Calculated properties

Crystal; Space group; Theory; Result
cubic MgIrAgIn; F-43m; r²SCAN; bulk resistivity at room temperature 8.5 micro-ohm cm
hexagonal RbZnP; P6₃/mmc; PBEsol; "hole effective mass (harmonic mean over directions) 0.178 m_0; Voigt–Reuss–Hill shear modulus 27.55 GPa; Young's modulus E in the Hill approximation 67.12 GPa; elastic stiffness c11 111.5 GPa; elastic stiffness c12 31.43 GPa"
tetragonal In₂PSb; I-42d; r²SCAN; "lowest zone-center optical phonon frequency (negative if imaginary) 50.50 cm⁻¹; lattice thermal conductivity at 300 K, averaged over x, y and z 14.11 W/(m·K); phonon thermal conductivity κ_ph in the plane normal to c at 300 K 14.25 W/(m·K); c-axis lattice thermal conductivity at 300 K 13.83 W/(m·K); average lattice thermal conductivity of the isotopically pure crystal at 300 K 14.18 W/(m·K)"
trigonal Mg₆TeS₅; P31m; PBEsol; compression modulus 53 GPa